Relaxed structures from a DFT study of an O vacancy near the interface of amorphous SiO2 on monolayer MoS2

They can include metastable forms and reference structures, such as a clean host or a free molecule. Learned potentials proposed many of the starting structures, and made any amorphous part.

A reaction's end (H10Mo16O86S32Si41), relaxed in r2SCAN+rVV10:
185
Lattice="12.6898 0 0 0 10.9897 0 0 0 22.2049" pbc="T T T"
S 0.8 0.288 1.339
S 3.983 0.294 1.327
S 7.162 0.292 1.343
S 5.578 3.047 1.342
S 11.91 3.047 1.346
S 2.39 3.052 1.337
S 10.329 0.287 1.354
S 8.748 3.044 1.354
S 0.808 5.794 1.356
S 3.986 5.785 1.357
S 7.15 5.774 1.383
S 10.342 5.782 1.378
S 2.411 8.519 1.386
S 5.577 8.524 1.352
S 8.751 8.532 1.359
S 11.905 8.525 1.367
Mo 0.808 2.122 2.894
Mo 3.985 2.131 2.883
Mo 7.157 2.123 2.904
Mo 10.331 2.123 2.908
Mo 2.397 4.877 2.908
Mo 5.564 4.864 2.92
Mo 8.752 4.865 2.924
Mo 11.921 4.872 2.919
Mo 0.806 7.616 2.922
Mo 3.994 7.609 2.919
Mo 7.167 7.618 2.913
Mo 10.328 7.615 2.927
Mo 2.395 10.373 2.893
Mo 5.571 10.369 2.892
Mo 8.739 10.361 2.909
Mo 11.917 10.362 2.913
S 3.977 0.306 4.42
S 2.395 3.036 4.445
S 0.819 0.295 4.458
S 7.149 0.291 4.461
S 10.321 0.287 4.459
S 5.565 3.028 4.461
S 8.743 3.029 4.471
S 11.922 3.041 4.453
S 0.815 5.786 4.478
S 3.981 5.78 4.477
S 7.157 5.783 4.475
S 10.333 5.781 4.487
S 2.402 8.545 4.467
S 5.578 8.538 4.455
S 8.739 8.536 4.474
S 11.914 8.537 4.482
H 4.994 9.483 6.492
H 3.984 1.02 6.923
H 10.931 1.037 6.924
H 2.977 2.198 6.862
O 11.824 1.374 7.037
O 4.757 10.169 7.128
O 3.823 1.923 7.239
H 10.086 8.206 7.75
O 9.428 8.917 7.72
O 11.337 3.922 7.775
H 12.203 6.82 7.852
Si 12.111 2.534 8.127
O 11.297 6.602 8.091
O 1.062 2.677 8.2
O 7.072 9.806 8.383
Si 5.505 10.172 8.57
Si 11.049 5.153 8.811
Si 8.315 8.894 8.893
O 5.173 0.646 9.169
O 7.903 7.362 9.24
O 9.495 5.205 9.264
O 4.948 3.294 9.493
O 6.828 4.994 9.542
O 4.895 9.029 9.536
Si 1.862 2.121 9.555
O 11.575 2.079 9.606
Si 4.234 1.862 9.735
O 1.067 0.709 9.914
Si 8.134 5.891 9.852
O 12.11 4.899 10.002
O 8.856 9.55 10.263
Si 5.517 4.522 10.368
O 4.416 5.699 10.419
O 11.261 10.607 10.448
Si 12.244 0.9 10.503
O 1.789 5.772 10.522
O 1.426 3.214 10.722
Si 0.709 4.649 10.942
Si 4.268 9.009 11.016
O 3.173 7.853 11.108
Si 9.779 10.534 11.113
O 9.13 1.048 11.176
Si 3.148 6.261 11.229
O 3.453 10.36 11.314
O 4.38 1.734 11.384
O 8.214 5.886 11.472
O 5.794 4.22 11.944
O 12.451 1.324 12.06
O 10.653 5.821 12.109
O 5.472 8.839 12.106
O 9.229 3.493 12.225
Si 3.77 0.585 12.339
Si 8.633 1.994 12.407
Si 9.237 5.11 12.443
O 7.008 2.032 12.451
O 0.296 4.892 12.507
O 9.86 9.974 12.639
O 0.823 9.98 12.652
O 3.124 5.861 12.811
O 2.362 1.109 12.933
O 12.593 7.512 12.854
Si 0.838 0.58 13.015
Si 11.955 6.037 13.042
Si 6.044 3.152 13.119
Si 5.837 9.707 13.434
O 7.365 10.207 13.425
O 4.806 10.969 13.445
Si 0.729 8.679 13.602
O 9.087 1.207 13.768
O 4.67 2.636 13.843
Si 8.896 10.574 13.81
O 2.228 8.122 13.91
O 8.934 5.41 13.992
Si 2.767 6.617 14.198
O 6.877 3.774 14.382
O 0.349 0.797 14.531
O 11.439 5.954 14.579
O 5.679 8.786 14.745
O 0.035 9.191 14.995
O 1.58 5.893 15.058
O 4.127 6.672 15.084
Si 9.92 5.93 15.157
O 9.324 9.965 15.223
Si 4.075 2.739 15.355
O 2.847 3.758 15.385
O 9.27 7.346 15.599
Si 0.209 10.657 15.677
Si 4.898 7.881 15.822
O 3.543 1.307 15.877
Si 6.796 3.556 15.985
Si 1.796 4.708 16.145
O 5.236 3.297 16.345
Si 9.218 8.791 16.316
O 9.958 4.888 16.392
O 7.652 2.249 16.463
O 11.664 0.132 16.565
O 0.494 3.825 16.591
O 3.824 8.821 16.592
O 1.553 10.665 16.576
O 7.39 4.814 16.827
O 5.943 7.335 16.952
Si 2.626 0.766 17.093
O 7.847 9.077 17.157
O 10.496 8.807 17.285
O 2.397 5.336 17.524
Si 8.851 4.81 17.569
O 9.556 0.981 17.788
O 1.873 1.979 17.847
Si 8.337 2.013 17.927
Si 11.128 0.712 17.965
Si 0.569 2.946 17.979
Si 6.673 8.34 18.015
Si 3.883 9.395 18.107
O 3.577 10.984 18.147
O 11.94 2.077 18.305
O 8.943 3.443 18.425
O 9.141 6.073 18.503
O 5.447 9.261 18.596
O 12.664 8.33 18.658
Si 11.165 8.948 18.744
H 6.698 0.767 18.852
O 7.253 1.531 19.026
O 2.749 8.618 18.953
Si 2.038 5.14 19.111
O 11.3 10.539 19.093
O 0.88 3.985 19.183
O 7.412 7.754 19.328
Si 1.321 8.096 19.546
H 3.84 3.951 19.705
Si 8.884 7.142 19.684
O 1.485 6.502 19.759
O 10.133 8.186 19.751
O 3.355 4.739 19.962
O 0.988 8.894 20.908
O 8.822 6.451 21.133
H 8.004 6.016 21.396
H 1.672 8.924 21.59

A reaction's end (H10Mo16O86S32Si41), relaxed in r2SCAN+rVV10:
185
Lattice="12.6898 0 0 0 10.9897 0 0 0 22.2049" pbc="T T T"
S 0.482 0.079 1.543
S 3.654 0.081 1.545
S 6.826 0.078 1.542
S 10.001 0.072 1.537
S 2.07 2.839 1.544
S 5.246 2.834 1.54
S 8.42 2.827 1.541
S 11.591 2.828 1.541
S 11.588 8.313 1.548
S 0.489 5.576 1.556
S 3.658 5.578 1.559
S 6.836 5.579 1.554
S 10.012 5.567 1.556
S 2.085 8.311 1.59
S 5.246 8.319 1.562
S 8.416 8.324 1.557
Mo 0.487 1.911 3.1
Mo 3.659 1.92 3.094
Mo 6.833 1.913 3.096
Mo 10.004 1.906 3.096
Mo 2.074 4.661 3.115
Mo 5.246 4.659 3.107
Mo 8.422 4.652 3.106
Mo 11.592 4.655 3.107
Mo 0.481 7.402 3.117
Mo 3.668 7.4 3.127
Mo 6.838 7.409 3.116
Mo 10.002 7.402 3.107
Mo 2.066 10.161 3.108
Mo 5.244 10.159 3.105
Mo 8.414 10.151 3.1
Mo 11.587 10.15 3.099
S 3.646 0.096 4.644
S 9.994 0.071 4.642
S 11.589 2.822 4.645
S 0.476 0.085 4.663
S 6.833 0.087 4.656
S 2.074 2.824 4.66
S 5.248 2.825 4.655
S 8.421 2.818 4.66
S 0.48 5.571 4.676
S 3.664 5.565 4.676
S 6.837 5.569 4.665
S 10 5.567 4.661
S 2.07 8.327 4.673
S 5.252 8.33 4.674
S 8.422 8.324 4.669
S 11.584 8.323 4.665
H 4.633 9.824 6.788
H 11.578 6.484 7.009
O 10.641 1.343 7.258
O 4.913 10.506 7.407
H 10.695 0.408 7.49
H 4.588 1.433 7.517
O 10.776 3.925 7.705
O 10.95 6.572 7.735
H 10.509 8.343 7.719
O 0.335 2.603 7.757
O 10.005 9.175 7.787
O 7.423 9.675 7.812
O 4.781 2.198 8.077
Si 11.423 2.495 8.066
H 2.72 2.178 8.466
Si 6.045 10.137 8.515
Si 10.79 5.231 8.665
Si 8.653 9.042 8.659
Si 1.376 2.278 8.981
O 8.295 7.535 9.073
O 6.274 0.486 9.396
O 9.358 5.243 9.399
Si 5.393 1.841 9.531
O 5.54 8.929 9.461
O 0.838 0.855 9.626
O 11.326 2.251 9.688
O 12.046 5.173 9.683
O 6.63 5.63 9.691
Si 8.132 6.182 9.899
O 6.229 3.142 9.962
O 8.73 9.861 10.046
O 1.244 3.393 10.176
Si 12.125 1.043 10.432
O 4.204 4.896 10.413
O 1.797 5.93 10.373
O 11.163 10.739 10.378
Si 5.779 4.566 10.567
Si 0.632 4.825 10.61
O 4.334 1.616 10.749
O 3.86 7.476 10.785
Si 4.701 8.827 10.836
O 3.677 10.081 10.971
Si 9.667 10.72 11.006
O 9.063 1.24 11.125
Si 3.249 6.026 11.073
O 8.239 6.207 11.515
Si 3.846 0.486 11.794
O 12.503 1.385 11.968
O 10.67 5.947 12.011
O 5.739 8.85 12.089
O 9.192 3.688 12.164
O 6.055 4.576 12.18
O 0.271 4.924 12.21
O 2.46 1.048 12.391
Si 8.652 2.174 12.386
Si 9.242 5.304 12.398
O 0.846 9.984 12.44
O 7.037 2.217 12.547
O 9.731 10.078 12.493
O 3.119 5.82 12.682
Si 0.97 0.585 12.773
O 12.648 7.529 12.772
Si 12.006 6.053 12.903
O 4.886 0.146 13.002
Si 6.205 3.395 13.277
Si 5.873 9.888 13.337
Si 0.809 8.717 13.44
O 7.371 10.416 13.559
O 9.192 1.355 13.703
O 2.326 8.165 13.669
O 4.788 2.859 13.849
Si 8.942 10.726 13.763
O 8.986 5.556 13.961
Si 2.847 6.667 14.029
O 0.706 0.826 14.343
O 11.536 5.886 14.455
O 7.042 3.887 14.577
O 5.468 9.122 14.692
O 4.237 6.772 14.863
O 0.193 9.271 14.851
O 1.678 5.989 14.952
Si 10.04 5.987 15.099
O 9.515 10.07 15.104
Si 4.187 2.862 15.355
O 2.952 3.864 15.383
O 9.499 7.444 15.547
Si 0.434 10.736 15.518
Si 4.913 7.987 15.688
O 3.696 1.386 15.784
Si 1.893 4.845 16.083
Si 6.887 3.627 16.164
Si 9.406 8.91 16.214
O 10.032 4.956 16.343
O 11.902 0.291 16.388
O 5.302 3.397 16.423
O 0.619 3.933 16.544
O 1.743 10.694 16.46
O 7.691 2.281 16.606
O 3.798 8.688 16.63
O 6.103 7.451 16.671
Si 2.794 0.805 16.995
O 7.51 4.848 17.044
O 8.007 9.179 17.017
O 10.684 8.955 17.182
O 2.48 5.521 17.442
O 9.762 1.013 17.623
Si 9.049 4.838 17.623
O 2.022 2.018 17.735
Si 11.342 0.792 17.815
Si 6.819 8.385 17.808
Si 0.745 3.018 17.904
O 3.747 0.012 18.03
Si 8.561 2.023 17.961
Si 3.984 9.397 18.075
O 12.106 2.166 18.219
O 9.222 3.439 18.413
O 5.579 9.244 18.459
O 9.436 6.042 18.6
O 0.122 8.377 18.626
Si 11.333 9.046 18.656
H 7.027 0.762 19.02
Si 2.208 5.241 19.034
O 2.868 8.743 19.043
O 11.538 10.637 18.956
O 1.105 4.034 19.115
O 7.568 7.718 19.073
O 7.628 1.496 19.172
H 4.093 4.119 19.473
Si 9.033 7.235 19.612
Si 1.437 8.154 19.57
O 10.242 8.327 19.635
O 3.584 4.864 19.798
O 1.636 6.558 19.753
O 1.019 8.889 20.943
O 8.872 6.737 21.136
H 8.059 6.287 21.381
H 1.602 8.814 21.708

A reaction's end (H10Mo16O86S32Si41), relaxed in r2SCAN+rVV10:
185
Lattice="12.6898 0 0 0 10.9897 0 0 0 22.2049" pbc="T T T"
S 0.819 0.248 1.362
S 10.345 0.247 1.373
S 3.997 0.254 1.353
S 7.175 0.253 1.366
S 2.406 3.008 1.355
S 5.592 3.003 1.366
S 8.762 3.001 1.371
S 11.925 3.006 1.361
S 4.003 5.748 1.369
S 7.167 5.734 1.393
S 10.356 5.744 1.389
S 0.823 5.758 1.368
S 2.426 8.488 1.406
S 5.59 8.491 1.369
S 8.767 8.497 1.373
S 11.921 8.489 1.384
Mo 0.821 2.083 2.912
Mo 3.997 2.086 2.908
Mo 7.176 2.081 2.926
Mo 10.347 2.084 2.926
Mo 2.412 4.839 2.919
Mo 5.58 4.829 2.934
Mo 8.767 4.826 2.938
Mo 11.935 4.834 2.931
Mo 0.822 7.579 2.938
Mo 4.009 7.57 2.934
Mo 7.183 7.578 2.924
Mo 10.343 7.576 2.941
Mo 2.415 10.338 2.923
Mo 5.583 10.333 2.917
Mo 8.754 10.322 2.928
Mo 11.933 10.323 2.933
S 7.165 0.25 4.484
S 10.337 0.248 4.477
S 0.832 0.258 4.481
S 3.995 0.269 4.464
S 2.404 3.002 4.456
S 5.582 2.992 4.475
S 8.763 2.992 4.489
S 11.937 3.006 4.468
S 0.83 5.746 4.49
S 3.994 5.741 4.49
S 7.174 5.746 4.487
S 10.349 5.741 4.499
S 2.418 8.504 4.487
S 5.597 8.493 4.466
S 8.753 8.494 4.489
S 11.929 8.496 4.499
H 4.989 9.218 6.57
H 4.54 2.638 6.841
H 3.002 2.672 6.935
H 10.913 1 6.965
O 11.799 1.366 7.044
O 4.727 9.974 7.107
O 3.783 2.183 7.23
H 10.087 8.243 7.749
O 9.431 8.954 7.716
O 11.317 3.923 7.765
H 12.209 6.826 7.86
Si 12.091 2.535 8.121
O 11.299 6.606 8.079
O 1.043 2.687 8.188
O 7.068 9.84 8.359
Si 5.478 10.145 8.526
Si 11.037 5.16 8.797
Si 8.303 8.926 8.878
O 5.107 0.64 9.056
O 9.481 5.222 9.242
O 7.899 7.387 9.219
Si 1.847 2.128 9.54
O 4.993 3.27 9.474
O 6.815 5.024 9.522
O 11.563 2.087 9.605
O 4.957 9.033 9.581
Si 4.223 1.856 9.691
Si 8.125 5.916 9.833
O 1.055 0.718 9.907
O 12.092 4.896 9.993
O 8.839 9.57 10.258
Si 5.519 4.517 10.351
O 4.379 5.656 10.39
O 11.252 10.614 10.447
Si 12.233 0.908 10.5
O 1.763 5.786 10.515
O 1.422 3.224 10.707
Si 0.691 4.653 10.932
Si 4.281 8.999 11.032
O 3.186 7.841 11.082
Si 9.768 10.545 11.109
O 9.132 1.065 11.172
Si 3.135 6.252 11.212
O 4.383 1.711 11.338
O 3.447 10.342 11.318
O 8.208 5.903 11.453
O 5.801 4.23 11.928
O 12.444 1.333 12.056
O 10.645 5.839 12.096
O 9.221 3.51 12.219
O 5.449 8.817 12.159
Si 3.767 0.585 12.316
O 7.007 2.041 12.442
Si 8.632 2.008 12.402
Si 9.228 5.13 12.428
O 0.281 4.893 12.498
O 0.821 9.99 12.639
O 9.845 9.984 12.636
O 3.119 5.86 12.796
O 12.595 7.519 12.841
O 2.361 1.123 12.904
Si 0.839 0.59 13.003
Si 11.948 6.048 13.03
Si 6.046 3.166 13.108
O 4.803 0.003 13.433
O 7.355 10.218 13.432
Si 5.825 9.723 13.456
Si 0.731 8.687 13.587
O 9.082 1.221 13.764
O 4.666 2.653 13.819
Si 8.887 10.587 13.81
O 2.233 8.132 13.887
O 8.923 5.435 13.976
Si 2.772 6.628 14.181
O 6.876 3.787 14.372
O 0.361 0.804 14.523
O 11.43 5.968 14.567
O 5.663 8.84 14.792
O 1.586 5.91 15.047
O 0.04 9.196 14.981
Si 9.911 5.947 15.144
O 4.138 6.688 15.058
O 9.318 9.98 15.223
Si 4.07 2.748 15.332
O 2.841 3.766 15.362
O 9.263 7.361 15.593
Si 0.217 10.661 15.666
Si 4.887 7.889 15.833
O 3.541 1.315 15.852
Si 6.79 3.566 15.975
Si 1.798 4.72 16.129
O 5.228 3.306 16.325
Si 9.213 8.804 16.315
O 9.947 4.902 16.377
O 7.646 2.26 16.451
O 11.672 0.135 16.556
O 0.496 3.839 16.577
O 3.792 8.789 16.62
O 1.561 10.667 16.564
O 7.381 4.823 16.82
O 5.939 7.339 16.955
Si 2.631 0.773 17.074
O 7.845 9.084 17.162
O 10.495 8.816 17.28
O 2.408 5.34 17.508
Si 8.845 4.822 17.559
O 9.56 0.995 17.762
O 1.876 1.986 17.824
Si 11.13 0.723 17.949
Si 8.338 2.022 17.912
Si 0.573 2.956 17.961
Si 6.67 8.346 18.017
O 3.587 0.006 18.126
Si 3.875 9.402 18.118
O 11.944 2.087 18.288
O 8.941 3.452 18.412
O 9.135 6.082 18.496
O 5.442 9.267 18.596
O 12.662 8.349 18.665
Si 11.16 8.962 18.741
H 6.708 0.767 18.839
O 7.261 1.534 19.014
O 2.741 8.659 18.993
Si 2.045 5.147 19.095
O 11.291 10.555 19.084
O 0.889 3.991 19.168
O 7.408 7.76 19.33
Si 1.314 8.106 19.559
H 3.847 3.964 19.694
O 1.488 6.509 19.737
Si 8.882 7.148 19.681
O 10.127 8.197 19.745
O 3.361 4.752 19.949
O 0.966 8.868 20.937
O 8.829 6.456 21.13
H 8.019 6.007 21.392
H 1.65 8.896 21.617

A reaction's end (H10Mo16O86S32Si41), relaxed in r2SCAN+rVV10:
185
Lattice="12.6898 0 0 0 10.9897 0 0 0 22.2049" pbc="T T T"
S 0.47 0.069 1.548
S 3.642 0.07 1.546
S 6.814 0.067 1.547
S 9.989 0.062 1.542
S 2.057 2.827 1.548
S 5.235 2.821 1.543
S 8.407 2.815 1.545
S 11.579 2.817 1.546
S 0.476 5.565 1.559
S 3.645 5.566 1.56
S 6.825 5.567 1.554
S 10 5.556 1.56
S 2.073 8.302 1.593
S 5.234 8.309 1.563
S 8.404 8.315 1.56
S 11.576 8.303 1.552
Mo 0.475 1.901 3.104
Mo 3.646 1.907 3.097
Mo 6.82 1.901 3.101
Mo 9.991 1.895 3.101
Mo 2.062 4.649 3.118
Mo 5.234 4.647 3.107
Mo 8.41 4.641 3.109
Mo 11.579 4.645 3.111
Mo 0.469 7.391 3.12
Mo 3.657 7.389 3.128
Mo 6.826 7.397 3.116
Mo 9.99 7.392 3.11
Mo 5.229 10.149 3.11
Mo 8.4 10.14 3.105
Mo 11.576 10.14 3.103
Mo 2.056 10.152 3.111
S 9.982 0.06 4.646
S 11.577 2.811 4.649
S 0.466 0.074 4.667
S 3.636 0.086 4.651
S 6.817 0.076 4.662
S 2.063 2.812 4.664
S 5.234 2.815 4.658
S 8.409 2.807 4.664
S 0.468 5.56 4.679
S 3.654 5.554 4.676
S 6.824 5.558 4.666
S 9.988 5.557 4.665
S 2.061 8.318 4.675
S 5.24 8.317 4.673
S 8.408 8.312 4.672
S 11.572 8.312 4.668
H 4.474 9.583 6.891
H 11.615 6.521 7.011
O 10.579 1.357 7.269
O 4.801 10.355 7.362
H 10.638 0.417 7.478
O 0.312 2.558 7.743
O 10.788 3.936 7.699
O 10.977 6.59 7.731
H 10.479 8.369 7.703
O 9.962 9.193 7.76
O 7.371 9.658 7.758
H 4.524 3.222 7.926
O 4.76 2.302 8.063
Si 11.399 2.491 8.064
H 2.686 2.053 8.426
Si 5.977 10.125 8.441
Si 8.601 9.054 8.62
Si 10.823 5.245 8.652
Si 1.354 2.217 8.96
O 8.28 7.541 9.054
O 6.211 0.529 9.23
O 9.395 5.269 9.395
Si 5.377 1.878 9.502
O 5.572 8.956 9.488
O 0.795 0.816 9.626
O 11.311 2.255 9.688
O 12.087 5.172 9.659
O 6.668 5.598 9.694
Si 8.158 6.193 9.89
O 6.269 3.113 10.03
O 8.666 9.891 9.999
O 1.265 3.362 10.136
Si 12.085 1.028 10.429
O 4.253 4.87 10.421
O 1.848 5.891 10.351
O 11.112 10.735 10.366
Si 5.832 4.554 10.608
Si 0.667 4.799 10.585
O 4.317 1.594 10.703
O 3.906 7.452 10.778
Si 4.718 8.825 10.846
O 3.667 10.056 10.978
Si 9.609 10.72 10.978
O 9.023 1.246 11.112
Si 3.288 6.007 11.069
O 8.268 6.226 11.507
Si 3.834 0.479 11.768
O 12.477 1.365 11.963
O 10.697 5.92 11.994
O 5.738 8.859 12.114
O 9.191 3.688 12.153
O 6.097 4.597 12.218
O 0.303 4.905 12.185
O 2.444 1.046 12.351
Si 8.652 2.175 12.387
Si 9.259 5.304 12.386
O 0.843 9.969 12.425
O 9.661 10.057 12.457
O 7.044 2.225 12.593
O 3.141 5.807 12.677
Si 0.961 0.572 12.752
O 12.664 7.507 12.767
Si 12.032 6.026 12.887
O 4.877 0.169 12.982
Si 6.229 3.413 13.319
Si 0.819 8.704 13.429
Si 5.854 9.911 13.351
O 2.339 8.157 13.65
O 7.349 10.44 13.603
O 9.215 1.344 13.688
Si 8.932 10.72 13.753
O 4.806 2.885 13.876
O 9.005 5.559 13.948
Si 2.861 6.661 14.018
O 0.718 0.816 14.325
O 11.557 5.852 14.438
O 7.063 3.904 14.619
O 5.422 9.157 14.706
O 0.211 9.261 14.842
O 1.69 5.985 14.94
O 4.25 6.773 14.853
Si 10.063 5.973 15.089
O 9.538 10.054 15.076
Si 4.205 2.874 15.381
O 2.964 3.868 15.406
O 9.539 7.435 15.541
Si 0.454 10.729 15.505
Si 4.91 7.99 15.688
O 3.725 1.39 15.796
Si 1.899 4.853 16.086
Si 6.899 3.636 16.204
Si 9.432 8.905 16.199
O 10.041 4.944 16.332
O 11.929 0.29 16.382
O 1.77 10.688 16.438
O 5.312 3.412 16.455
O 0.629 3.936 16.547
O 7.694 2.284 16.64
O 6.121 7.456 16.645
O 3.793 8.655 16.652
Si 2.813 0.797 16.994
O 8.029 9.173 16.995
O 7.53 4.853 17.084
O 10.706 8.962 17.172
O 2.476 5.543 17.441
O 9.783 1.012 17.607
Si 9.08 4.836 17.631
O 2.032 2.006 17.73
Si 11.363 0.792 17.806
Si 6.84 8.381 17.788
Si 0.762 3.015 17.902
Si 8.591 2.022 17.977
O 3.758 10.987 18.03
Si 3.997 9.382 18.086
O 12.121 2.167 18.215
O 9.262 3.438 18.419
O 5.599 9.233 18.449
O 9.485 6.042 18.6
O 0.144 8.38 18.619
Si 11.354 9.049 18.647
O 11.559 10.64 18.949
Si 2.218 5.247 19.034
O 7.595 7.706 19.046
H 7.086 0.755 19.068
O 1.13 4.028 19.113
O 2.888 8.739 19.069
O 7.684 1.494 19.206
H 4.115 4.136 19.454
Si 9.057 7.236 19.601
Si 1.448 8.153 19.578
O 10.261 8.335 19.625
O 3.604 4.879 19.784
O 1.641 6.556 19.763
O 1.014 8.89 20.945
O 8.887 6.747 21.126
H 8.069 6.306 21.373
H 1.584 8.81 21.72

A reaction's end (H10Mo16O86S32Si41), relaxed in r2SCAN+rVV10:
185
Lattice="12.6898 0 0 0 10.9897 0 0 0 22.2049" pbc="T T T"
S 0.85 0.126 1.47
S 4.022 0.13 1.46
S 7.197 0.128 1.462
S 10.375 0.121 1.466
S 2.436 2.884 1.465
S 5.618 2.877 1.464
S 8.791 2.87 1.467
S 11.959 2.876 1.464
S 0.857 5.63 1.472
S 4.027 5.62 1.474
S 7.197 5.608 1.477
S 10.381 5.618 1.475
S 2.451 8.366 1.506
S 5.614 8.367 1.467
S 8.794 8.371 1.464
S 11.951 8.363 1.482
Mo 0.854 1.959 3.023
Mo 4.029 1.964 3.013
Mo 7.203 1.957 3.024
Mo 10.375 1.955 3.023
Mo 2.441 4.71 3.03
Mo 5.612 4.701 3.029
Mo 8.794 4.699 3.027
Mo 11.962 4.708 3.026
Mo 4.035 7.446 3.034
Mo 7.211 7.45 3.014
Mo 10.37 7.449 3.032
Mo 0.85 7.453 3.04
Mo 2.441 10.213 3.031
Mo 5.611 10.207 3.019
Mo 8.781 10.195 3.018
Mo 11.958 10.198 3.031
S 0.852 0.132 4.588
S 4.026 0.148 4.569
S 7.197 0.125 4.58
S 10.357 0.117 4.569
S 2.442 2.872 4.578
S 5.614 2.869 4.581
S 8.791 2.868 4.585
S 11.963 2.881 4.567
S 0.851 5.62 4.594
S 4.031 5.617 4.59
S 7.206 5.62 4.579
S 10.372 5.615 4.588
S 2.445 8.376 4.591
S 5.63 8.365 4.562
S 8.78 8.366 4.578
S 11.951 8.369 4.596
H 4.979 9.03 6.677
H 2.43 4.116 7.039
O 11.5 1.29 7.098
O 4.657 9.778 7.192
H 10.698 0.79 7.272
H 12.129 6.776 7.598
O 11.181 3.903 7.705
H 3.591 4.873 7.704
H 10.088 8.333 7.697
O 9.463 9.075 7.705
O 2.716 4.508 7.873
O 11.226 6.604 7.885
O 0.874 2.617 8.021
Si 11.927 2.505 8.077
O 7.086 9.956 8.288
Si 5.487 10.173 8.52
Si 10.966 5.196 8.678
Si 8.307 9.027 8.839
O 4.987 0.69 8.881
O 9.425 5.3 9.166
O 7.886 7.487 9.157
Si 1.79 2.229 9.351
O 5.042 3.257 9.389
O 6.754 5.138 9.438
Si 4.193 1.897 9.634
O 11.508 2.146 9.617
O 5.154 9.165 9.732
Si 8.082 6.004 9.763
O 1.052 0.817 9.859
O 12.045 4.99 9.86
O 8.827 9.657 10.231
Si 5.493 4.543 10.263
O 4.28 5.599 10.279
Si 12.239 0.981 10.482
O 1.406 3.345 10.509
O 1.684 5.937 10.471
O 11.261 10.676 10.456
Si 0.647 4.749 10.794
O 3.261 7.867 10.977
Si 3.103 6.29 11.127
Si 4.325 9.04 11.093
Si 9.767 10.614 11.098
O 9.133 1.134 11.15
O 4.317 1.736 11.262
O 8.165 5.964 11.383
O 3.434 10.351 11.352
O 5.794 4.279 11.838
O 12.462 1.424 12.03
O 10.609 5.922 12.012
O 9.194 3.586 12.186
Si 3.743 0.634 12.299
O 5.397 8.819 12.3
O 6.994 2.101 12.394
Si 8.622 2.078 12.373
O 0.229 4.928 12.372
Si 9.198 5.211 12.365
O 9.813 10.049 12.625
O 0.799 10.054 12.594
O 3.119 5.909 12.716
O 12.589 7.567 12.762
O 2.351 1.176 12.909
Si 11.928 6.097 12.932
Si 0.824 0.649 12.982
Si 6.045 3.243 13.043
O 4.815 0.111 13.407
Si 0.721 8.731 13.518
Si 5.795 9.806 13.528
O 7.335 10.267 13.48
O 9.059 1.292 13.742
O 4.662 2.736 13.746
O 2.23 8.184 13.798
Si 8.872 10.658 13.812
O 8.906 5.538 13.913
Si 2.779 6.684 14.099
O 6.873 3.882 14.297
O 0.315 0.839 14.494
O 11.427 6.009 14.475
O 5.582 9.011 14.911
O 0.04 9.218 14.926
O 1.596 5.961 14.968
O 4.151 6.761 14.97
Si 9.916 6.025 15.074
O 9.327 10.068 15.229
Si 4.078 2.818 15.265
O 2.821 3.797 15.287
O 9.296 7.448 15.534
Si 0.24 10.674 15.624
O 3.6 1.373 15.8
Si 4.841 7.927 15.848
Si 6.792 3.659 15.902
Si 1.796 4.77 16.052
O 5.227 3.413 16.248
O 9.953 4.987 16.313
Si 9.217 8.867 16.3
O 7.637 2.342 16.366
O 1.637 10.677 16.434
O 0.495 3.895 16.517
O 11.747 0.123 16.587
O 3.698 8.703 16.693
O 7.394 4.905 16.755
O 5.925 7.361 16.931
Si 2.665 0.801 16.988
O 7.835 9.108 17.138
O 10.482 8.866 17.287
O 2.426 5.389 17.421
Si 8.856 4.895 17.498
O 9.584 1.076 17.626
O 1.864 1.995 17.721
Si 8.351 2.087 17.812
Si 11.134 0.779 17.916
Si 0.589 2.993 17.891
Si 6.657 8.369 17.993
O 3.606 0.037 18.055
Si 3.846 9.426 18.136
O 11.951 2.146 18.242
O 8.948 3.512 18.331
O 9.145 6.136 18.462
O 5.427 9.287 18.573
H 6.737 0.808 18.737
O 12.644 8.473 18.713
Si 11.124 9.041 18.757
O 7.292 1.57 18.919
Si 2.068 5.203 19.009
O 0.946 4.015 19.097
O 2.71 8.783 19.086
O 11.21 10.641 19.091
O 7.392 7.778 19.307
H 3.918 4.093 19.606
O 1.469 6.553 19.634
Si 1.289 8.158 19.592
Si 8.87 7.181 19.665
O 10.096 8.252 19.748
O 3.398 4.858 19.864
O 0.938 8.786 21.035
O 8.828 6.474 21.11
H 8.033 6 21.374
H 1.626 8.759 21.713
